Calculated properties

At the HSE06 on r2SCAN geometries level, cleavage along a (111) plane doped with Ti at Si sites in cubic Si (Fd-3m) (Ti coverage 1.95 atoms nm⁻² or 1 per 4 primitive 1×1 cells, no net cell charge, cleavage through a 2.36 Å interlayer gap) (remark: not checked against measurements; may depend on the slab's thickness; less certain, as the guest may lift the face's reconstruction) shows a change in relaxed work of separation per Ti atom (bulk-to-surface segregation energy, negative if embrittling) of -1.77 eV, a relaxed (W_sep − W_sep,pure)/W_sep,pure of -18.1 % and a relaxed cleavage energy (sum over both faces) of 2.51 J m-2. At the PBEsol on rescaled r2SCAN geometries level, cleavage through a sheet of Ti on Cu sites in the (111) plane of Cu (Fm-3m) (4.52 Ti per nm² or 1 per 4 primitive cells of the plane, neutral cell, cut between atomic planes 2.06 Å apart) (remark: the same calculation in r2SCAN missed its lab check; may be of another magnetic state) shows a change in relaxed work of separation per Ti atom (bulk-to-surface segregation energy, negative if embrittling) of -0.08 eV and a relaxed (W_sep − W_sep,pure)/W_sep,pure of -1.8 %. At the r2SCAN+rVV10 on r2SCAN geometries level, cleavage along a (111) plane doped with Ti at Al sites in cubic Al (Fm-3m) (Ti coverage 3.63 atoms nm⁻² or 1 per 4 primitive 1×1 cells, no net cell charge, cleavage through a 2.30 Å interlayer gap) (remark: the same calculation in r2SCAN missed its lab check) shows a change in relaxed work of separation per Ti atom (bulk-to-surface segregation energy, negative if embrittling) of 0.33 eV and a relaxed (W_sep − W_sep,pure)/W_sep,pure of 8.8 %.